First-principles data

compound  case  method  remark  minimum Hf(molecule)–F(surface) distance [Å]  elevation of the precursor's Hf above the highest non-hydrogen atom of the undisturbed layer [Å]  Bader net charge of the adsorbate [e]
a-Al$_2$O$_3$ surface covered with fluorine at 7.2 atoms/nm²  tetrakis(dimethylamido)hafnium adsorbed on a full inhibitor layer of (dimethylamino)trimethylsilane (bound by SiMe3(NMe2) → SiMe3(NMe2)*; 0.9 per nm²), surface cell area 1.11 nm²  r2SCAN+rVV10  crowded by its periodic images; one patch of a glass that a learned potential made; the slab has a lower form  2.34  -1.1  0.03